We ran PBEsol on Ta3RuN4 [P-3m1] (on the lattice of Mo3RuN4) and found that its phonon contribution to the basal-plane electrical resistivity at 300 K is 35.54 μΩ cm, its phonon-limited resistivity along the c axis at 300 K is 176.4 μΩ cm, its electron-phonon coupling strength λ is 0.916 and its mean free path l$_e$ of conduction electrons at 300 K is 3.838 nm. We ran r2SCAN on HfNi$_2$P$_2$ [P$\bar{3}$m1] (fixed TaNi$_2$P$_2$ cell) and found that its phonon contribution to the basal-plane electrical resistivity at 300 K is 20.60 μΩ cm, its phonon-limited resistivity along the c axis at 300 K is 19.57 μΩ cm, its electron-phonon coupling strength λ is 0.554 and its mean free path l$_e$ of conduction electrons at 300 K is 4.538 nm. When ScAl$_2$ [P6$_3$/mmc] is calculated with r2SCAN, the phonon contribution to the basal-plane electrical resistivity at 300 K is 16.91 μΩ cm, the phonon-limited resistivity along the c axis at 300 K is 15.26 μΩ cm, the electron-phonon coupling strength λ is 0.247 and the mean free path l$_e$ of conduction electrons at 300 K is 9.535 nm. When Ta3Cu2Al3 [P3m1] is calculated with r2SCAN (remark: doubtful), the phonon contribution to the basal-plane electrical resistivity at 300 K is 87.48 μΩ cm, the phonon-limited resistivity along the c axis at 300 K is 113.2 μΩ cm, the electron-phonon coupling strength λ is 0.649 and the mean free path l$_e$ of conduction electrons at 300 K is 7.553 nm. When Mo$_2$CuAl$_5$ [P4/mmm] is calculated with r2SCAN (remark: doubtful), the phonon contribution to the basal-plane electrical resistivity at 300 K is 31.86 μΩ cm, the phonon-limited resistivity along the c axis at 300 K is 16.53 μΩ cm, the electron-phonon coupling strength λ is 0.103 and the mean free path l$_e$ of conduction electrons at 300 K is 30.71 nm. We ran PBEsol on TiZrCu [I4mm] and found that its phonon contribution to the basal-plane electrical resistivity at 300 K is 25.71 μΩ cm, its phonon-limited resistivity along the c axis at 300 K is 29.82 μΩ cm, its electron-phonon coupling strength λ is 0.311 and its mean free path l$_e$ of conduction electrons at 300 K is 6.279 nm. When CuAl$_7$ [P4/mmm] is calculated with r2SCAN, the phonon contribution to the basal-plane electrical resistivity at 300 K is 3.952 μΩ cm, the phonon-limited resistivity along the c axis at 300 K is 4.860 μΩ cm, the electron-phonon coupling strength λ is 0.426 and the mean free path l$_e$ of conduction electrons at 300 K is 15.73 nm. When Ca$_2$Pd [I4/mcm] is calculated with r2SCAN, the phonon contribution to the basal-plane electrical resistivity at 300 K is 18.91 μΩ cm, the phonon-limited resistivity along the c axis at 300 K is 12.02 μΩ cm, the electron-phonon coupling strength λ is 0.198 and the mean free path l$_e$ of conduction electrons at 300 K is 15.70 nm. When TaV$_3$Si$_2$C$_2$ [P3m1] is calculated with r2SCAN, the phonon contribution to the basal-plane electrical resistivity at 300 K is 26.35 μΩ cm, the phonon-limited resistivity along the c axis at 300 K is 34.19 μΩ cm, the electron-phonon coupling strength λ is 0.329 and the mean free path l$_e$ of conduction electrons at 300 K is 7.577 nm. When AlB [R3m] is calculated with PBEsol, the phonon contribution to the basal-plane electrical resistivity at 300 K is 7.320 μΩ cm, the phonon-limited resistivity along the c axis at 300 K is 7.335 μΩ cm, the electron-phonon coupling strength λ is 0.530 and the mean free path l$_e$ of conduction electrons at 300 K is 13.96 nm. When ZrNbGaC [P6$_3$mc] is calculated with r2SCAN, the phonon contribution to the basal-plane electrical resistivity at 300 K is 25.84 μΩ cm, the phonon-limited resistivity along the c axis at 300 K is 24.06 μΩ cm, the electron-phonon coupling strength λ is 0.281 and the mean free path l$_e$ of conduction electrons at 300 K is 8.926 nm. We ran r2SCAN on BaPd$_2$Ge [R$\bar{3}$m] and found that its phonon contribution to the basal-plane electrical resistivity at 300 K is 13.32 μΩ cm, its phonon-limited resistivity along the c axis at 300 K is 253.8 μΩ cm, its electron-phonon coupling strength λ is 0.533 and its mean free path l$_e$ of conduction electrons at 300 K is 6.115 nm. We ran r2SCAN on HfZrMoGa [P4mm] and found that its phonon contribution to the basal-plane electrical resistivity at 300 K is 21.99 μΩ cm, its phonon-limited resistivity along the c axis at 300 K is 44.44 μΩ cm, its electron-phonon coupling strength λ is 0.430 and its mean free path l$_e$ of conduction electrons at 300 K is 5.833 nm. We ran PBEsol on W$_5$Mo [P4/mmm] and found that its phonon contribution to the basal-plane electrical resistivity at 300 K is 5.479 μΩ cm, its phonon-limited resistivity along the c axis at 300 K is 5.553 μΩ cm, its electron-phonon coupling strength λ is 0.296 and its mean free path l$_e$ of conduction electrons at 300 K is 15.79 nm. When WRu$_3$ [P6$_3$/mmc] is calculated with PBEsol, the phonon contribution to the basal-plane electrical resistivity at 300 K is 31.43 μΩ cm, the phonon-limited resistivity along the c axis at 300 K is 15.36 μΩ cm, the electron-phonon coupling strength λ is 0.711 and the mean free path l$_e$ of conduction electrons at 300 K is 3.776 nm. We ran r2SCAN on W$_2$Ru$_2$CuAl$_3$ [P4mm] and found that its phonon contribution to the basal-plane electrical resistivity at 300 K is 50.27 μΩ cm, its phonon-limited resistivity along the c axis at 300 K is 82.54 μΩ cm, its electron-phonon coupling strength λ is 0.818 and its mean free path l$_e$ of conduction electrons at 300 K is 2.421 nm.